formula; space group; case; method; workfunction [eV]
Co3Si; I4/mmm; (100) surface, 3.5 Å film; r2SCAN; 4.4
AgAuSc; I4mm; (110) face, slab thickness = 12.4 Å; r2SCAN; 4.2
Rh4Ni; R-3m; (10-11) surface, 9.2 Å film; PBEsol; 4.9
Rh6Sc2B; Fm-3m; (111) face, slab thickness = 13.7 Å; HSEsol; 4.6